DFT results

Calculations on a Pt substitutional on Ir in tetragonal UIrSi3 (I4mm, tetragonal) (1 out of 5) with PET-OMat-S (machine-learned potential) yield a substitution energy of 0.35 eV. Calculations on a Te substitutional on Se in trigonal Hf6CoSe2 (P31m, trigonal) (1 out of 6) with DFT (LDA) (remark: doubtful: it includes the strain energy of another functional's geometry) yield a substitution energy of 0.96 eV. With TM, we obtain for Sn substituting for In in Sc2InAlC (P4/mmm) (1 in 6) (remark: doubtful: it includes the strain energy of another functional's geometry) a substitution energy of -0.53 eV. Calculations on an Y substitutional on Zr in monoclinic Rb2ZrCl4Br2 (C2/m, monoclinic) (1 out of 4) with MACE-MPA-0+D3(BJ) (machine-learned potential) yield a substitution energy of -0.70 eV. With PET-OMat-S (machine-learned potential), we obtain for a Li substitutional on Pt in isoferroplatinum (FePt3) (1 out of 24) (remark: not the ground state) a substitution energy of -0.56 eV. Calculations on Ag substituting for In (8-fold site) in La3YIn4 (P4/mmm) (1 in 16) with r²SCAN+SOC (remark: doubtful: it includes the strain energy of another functional's geometry) yield a substitution energy of 0.80 eV. Calculations on an O substitutional on S in 1T-niobium disulphide (1 out of 18) with DFT (LDA) (remark: doubtful: it includes the strain energy of another functional's geometry) yield a substitution energy of -2.09 eV. With MACE-MPA-0 (machine-learned potential), we obtain for a N substitutional on O (next to 4 Sr) in tetragonal Sr2Ru2O7 (I41/amd, tetragonal) (1 out of 28) a substitution energy of 5.34 eV. Calculations on an O substitutional on N (site 1 of 2) in orthorhombic Al4N3P (Cmc21, orthorhombic) (1 out of 18) with DFT (LDA) (remark: doubtful: it includes the strain energy of another functional's geometry) yield a substitution energy of -1.02 eV. With PET-MAD-S 1.6 (machine-learned potential), we obtain for an As substitutional on Te (site 1 of 7) in triclinic HgZn6Te7 (P1, triclinic) (1 out of 14) a substitution energy of 0.86 eV. With DFT-PBEsol, we obtain for an O substitutional on N in orthorhombic InGaNAs (Pmc21, orthorhombic) (1 out of 8) a substitution energy of -2.11 eV. With AM05, we obtain for an In substitutional on Y (17-fold site) in tetragonal YSi3 (I4/mmm, tetragonal) (1 out of 8) (remark: doubtful: it includes the strain energy of another functional's geometry) a substitution energy of 3.13 eV. Calculations on Pt substituting for Ni (site 1 of 3) in Ca2Ni3P4 (P-4m2) (1 in 12) with DFT-HSE06 yield a substitution energy of -0.16 eV. With DFT-HSE06, we obtain for a Mo substitutional on Nb in cubic NbV2 (Fd-3m, cubic) (1 out of 8) (remark: doubtful: it includes the strain energy of another functional's geometry) a substitution energy of -0.10 eV. With r²SCAN-L, we obtain for a Pt substitutional on Au in tetragonal Nb3Au2 (I4/mmm, tetragonal) (1 out of 10) (remark: doubtful: it includes the strain energy of another functional's geometry) a substitution energy of -0.73 eV. With DFT-r2SCAN, we obtain for Zn substituting for Al (site 3 of 3) in Ga2Al3BAs6 (Cm) (1 in 18) a substitution energy of 1.08 eV.